Computed values

When Pt4Ge3Si3 in Pm (+6.75% shear strain between [100] and [001]) is calculated with SevenNet-0 (machine-learned potential), the total energy per atom referenced to zero strain is 9.246 meV/atom and the shearing stress is 2.550 GPa.

We ran r²SCAN+D3(BJ) on trigonal WZrS3Se in P3m1 (ε_biax = -1.2% in the (0001) plane) and found that its total energy per atom referenced to zero strain is 4.448 meV/atom and its avg. in-plane stress (+ = tension) is -2.891 GPa.

When rhombohedral BiFeO3 in R3c (+2.4% biaxial strain in the (0001) plane, other dimensions held) is calculated with SevenNet-0 (machine-learned potential), the total energy per atom referenced to zero strain is 10.90 meV/atom and the avg. in-plane stress (+ = tension) is 5.514 GPa.

We ran GGA-PBE on monoclinic ordered Al0.8Ga0.2P0.8Sb0.2 in Cm (ε_biax = -3% in the (001) plane) and found that its total energy per atom referenced to zero strain is 16.58 meV/atom and its avg. in-plane stress (+ = tension) is -4.031 GPa.

We ran r²SCAN on AlH3 in R-3c (+1% uniaxial strain along [0001]) and found that its total energy per atom referenced to zero strain is 0.141 meV/atom and its uniaxial normal stress (compression negative) is 1.176 GPa.

When 51R-SiC in R3m (ε_biax = +1% in the (0001) plane) is calculated with EDIP (force field), the total energy per atom referenced to zero strain is 3.245 meV/atom and the avg. in-plane stress (+ = tension) is 4.938 GPa.

We ran PET-OMat-S (machine-learned potential) on orthorhombic FePO4 in Cmcm (ε_biax = +1% in the (001) plane) and found that its total energy per atom referenced to zero strain is 1.888 meV/atom and its avg. in-plane stress (+ = tension) is 2.640 GPa.

We ran SevenNet-0 (machine-learned potential) on trigonal HfZr2N3 in P-3m1 (ε_biax = +2% in the (0001) plane) and found that its total energy per atom referenced to zero strain is 9.490 meV/atom and its avg. in-plane stress (+ = tension) is 6.208 GPa.

We ran PET-OMat-S (machine-learned potential) on hexagonal Ru3Co in P-6m2 (ε_biax = +1% in the (0001) plane) and found that its total energy per atom referenced to zero strain is 4.019 meV/atom and its avg. in-plane stress (+ = tension) is 4.857 GPa.

We ran GGA-PBEsol on trigonal ordered Mg0.25Zn0.75O in P3m1 (ε_biax = -3.6% in the (0001) plane, all other strains zero) and found that its total energy per atom referenced to zero strain is 33.92 meV/atom and its avg. in-plane stress (+ = tension) is -13.25 GPa.

We ran GGA-PBE on Fe4N in Pm-3m (+0.5% uniaxial strain along [001]) (remark: doubtful) and found that its total energy per atom referenced to zero strain is 0.173 meV/atom and its uniaxial normal stress (compression negative) is 0.410 GPa.

When orthorhombic Fe4Co in Fmmm (ε_biax = +2% in the (001) plane) is calculated with SevenNet-0 (machine-learned potential) (remark: doubtful: it relaxed to a cell whose proportions differ from the given one's by over 8%), the total energy per atom referenced to zero strain is 5.334 meV/atom and the avg. in-plane stress (+ = tension) is 2.701 GPa.

We ran PBE+D3(BJ) on trigonal Hf2TiSe4Te2 in P3m1 (ε_biax = +2.4% in the (0001) plane, all other strains zero) and found that its total energy per atom referenced to zero strain is 8.818 meV/atom and its avg. in-plane stress (+ = tension) is 2.458 GPa.

When monoclinic ordered Sn0.25Ge0.25Si0.5O2 in C2 ([100] axis strained by +1.6%, remaining dimensions unchanged) is calculated with SevenNet-0 (machine-learned potential), the total energy per atom referenced to zero strain is 0.462 meV/atom and the uniaxial normal stress (compression negative) is 0.547 GPa.

We ran PET-OMat-S (machine-learned potential) on MnFe2Al in I4/mmm (+2% biaxial strain in the (100) plane, other dimensions held) and found that its total energy per atom referenced to zero strain is 12.21 meV/atom and its avg. in-plane stress (+ = tension) is 7.459 GPa.

When Cu7Ni in Fm-3m (-0.8% biaxial strain in the (001) plane) is calculated with PET-OMat-S (machine-learned potential), the total energy per atom referenced to zero strain is 0.714 meV/atom and the avg. in-plane stress (+ = tension) is -1.242 GPa.

We ran rigid-ion Morse (force field) on monoclinic CaMnO2 in C2/m (ε_biax = -1.6% in the (001) plane) and found that its total energy per atom referenced to zero strain is 4.218 meV/atom and its avg. in-plane stress (+ = tension) is -3.517 GPa.

When Li2TaNbO6 in C2 (-2.25% biaxial strain in the (001) plane, other dimensions held) is calculated with DFT-LDA, the total energy per atom referenced to zero strain is 11.42 meV/atom and the avg. in-plane stress (+ = tension) is -7.486 GPa.

We ran GGA-PBE on stannite Cu2CdSnSe4 in I-42m (+3% biaxial strain in the (001) plane) and found that its total energy per atom referenced to zero strain is 6.834 meV/atom.

When a sheet of Sn3PbS2Se2 (+1.5% biaxial strain in its plane) is calculated with GGA-PBEsol, the total energy per atom referenced to zero strain is 3.556 meV/atom and the mean in-plane 2D stress (positive = tensile) is 0.846 N/m.

When ZrO2 in Pca21 (+1.5% uniaxial strain along [001]) is calculated with MACE-MPA-0 (machine-learned potential), the total energy per atom referenced to zero strain is 2.623 meV/atom and the uniaxial normal stress (compression negative) is 4.741 GPa.

We ran PET-MAD-S 1.6 (machine-learned potential) on CdZnTe2 in P-4m2 (-0.8% uniaxial strain along [001]) and found that its total energy per atom referenced to zero strain is 0.200 meV/atom and its uniaxial normal stress (compression negative) is -0.259 GPa.

We ran PET-OMat-S (machine-learned potential) on tetragonal TaO2F in P42/mmc (ε_biax = -1.5% in the (001) plane) and found that its total energy per atom referenced to zero strain is 10.71 meV/atom and its avg. in-plane stress (+ = tension) is -7.741 GPa.

When SiGe in Pmm2 (+1.5% biaxial strain in the (001) plane) is calculated with Tersoff (force field), the total energy per atom referenced to zero strain is 4.381 meV/atom and the avg. in-plane stress (+ = tension) is 2.166 GPa.